Computed values

compound & system & method & remark & passivation reaction energy (negative if exothermic) exchanging atoms with Cl2 molecules and O2 molecules (Fermi level at mid-gap of monolayer MoS2) [eV] \\
\hline
an O dangling bond (backed by one Si) with Cl in place of the O near the interface of amorphous SiO2 on monolayer MoS2 & 0.5 Å into the amorphous SiO2 from interface 1 & HSE06+D3(BJ) & one site in one model; not checked against measurements & -0.87 \\